## Nb2B3 in C2/c, tantalum dopant on a niobium site (Ta_{Nb}) (12-fold site), 1 in 20
DFT (PBEsol) results
N(E) within ~0.4 eV of E_F: 0.280 states/eV per atom

## Sr2Zn4InAl3 in P-4m2
r²SCAN+D3(BJ)-ATM results
N(E) within ~0.4 eV of E_F: 0.352 states/eV per atom

## HfZr2PtTe8 in P3m1
optB88-vdW results
N(E) within ~0.4 eV of E_F: 0.286 states/eV per atom

## Ti2Pt2Cu2InAl in P-4m2, niobium dopant on a titanium site (Nb_{Ti}) (14-fold site), 1 in 8
HSE06 hybrid DFT results
N(E) within ~0.4 eV of E_F: 0.194 states/eV per atom